[r2SCAN meta-GGA] monoclinic CsNa3Hg [P21/m]: mean atoms-in-molecules (AIM) charge on Cs = 0.52 e, mean atoms-in-molecules (AIM) charge on Na = 0.46 e, mean atoms-in-molecules (AIM) charge on Hg = -1.90 e
[r2SCAN meta-GGA] rhombohedral NiRhSi4 [R-3m]: shear elastic modulus = 51.2 GPa, tensile modulus = 140 GPa, Poisson's coefficient ν = 0.36, ρ = 5.43 g/cm3, bulk modulus = 172 GPa, universal elastic anisotropy (A_U) = 1.2